First-principles data

At the r2SCAN meta-GGA level, inverse spinel MgGa₂O₄ (Imma) (remark: doubtful: it includes the strain energy of another functional's geometry) shows a formation energy from the elements of -2.42 eV atom⁻¹.
According to GGA-PBE, Ta5Ge3 (I4/mcm) (-1% uniaxial strain along [110]) has an average volume per atom of 16.7 A^3/atom.